DFT results

InGaZnO4 in a low-density amorphous state at 5.53 g/cm³, In atom (bonded to 6 O at 2.12 to 2.24 Å), defect-free, quenched sample 3; LAK on r²SCAN geometries (remark: such values missed their lab check, which had only other elements; a learned potential made the glass); quadrupole coupling constant C_Q of ¹¹⁵In: -118 MHz